DFT results

* HfO2 on (001) germanium, Hf atom (bonded to 7 O at 1.97 to 2.82 Å and 1 Cl at 3.03 Å; bonded to the added Cl; 2.0 Å into the amorphous HfO2 from the interface) at a Ge dangling bond (backed by three Ge) with added Cl (charge 0; 0.2 Å into the amorphous HfO2 from the interface) in a stack: HSE06 (remark: one small model of the interface; includes a wider rearrangement of the stack) hafnium partial atomic charge (IAO scheme, ground state) 1.53 e
* orthorhombic Hf0.5Zr0.5O2(100) slab supported on non-crystalline SiO2, Hf atom (bonded to 6 O at 2.08 to 2.19 Å; 2.2 Å from the defect's centre; 3.5 Å into the orthorhombic Hf0.5Zr0.5O2 from the interface) at an O vacancy (charge +1; spin moment 1 μB; 4.5 Å into the orthorhombic Hf0.5Zr0.5O2 from the interface) in a stack: HSE06 (remark: one small model of the interface; the alloy is an ordered stand-in) hafnium partial atomic charge (IAO scheme, ground state) 1.42 e
* HfO2/SiO2/Si(001), Hf atom (bonded to 6 O at 1.95 to 2.49 Å; 0.8 Å into the amorphous SiO2 from the SiO2/HfO2 interface nearest the channel's lower face) in a stack: HSE06 (remark: one small model of the interface) hafnium partial atomic charge (IAO scheme, ground state) 1.65 e
* amorphous HfO2 on an amorphous InGaZnO4 substrate, Hf atom (bonded to 6 O at 2.03 to 2.22 Å; bonded to the added O; 0.6 Å into the amorphous HfO2 from the interface) at interstitial O (charge -2; 1.1 Å into the amorphous InGaZnO4 from the interface) in a stack: HSE06 (remark: one small model of the interface; includes a wider rearrangement of the stack; atoms move off their sites) hafnium partial atomic charge (IAO scheme, ground state) 1.54 e
* amorphous HfO2 on an amorphous InGa3Zn2O8 substrate, Hf atom (bonded to 6 O at 2.01 to 2.25 Å and 1 F at 2.20 Å; bonded to the added F; 0.2 Å into the amorphous HfO2 from the interface) at an O vacancy with added 2 F (charge +2; 1.5 Å into the amorphous HfO2 from the interface) in a stack: HSE06 (remark: one small model of the interface; includes a wider rearrangement of the stack) hafnium partial atomic charge (IAO scheme, ground state) 1.54 e
* 1L WSe2 covered by amorphous HfO2, Hf atom (bonded to 5 O at 2.00 to 2.11 Å; 2.0 Å from the defect's centre; 6.2 Å into the amorphous HfO2 from the interface) at an O vacancy (charge 0; 6.4 Å into the amorphous HfO2 from the interface) in a stack: HSE06 on HSE06+D3(BJ) geometries (remark: one small model of the interface) hafnium partial atomic charge (IAO scheme, ground state) 1.31 e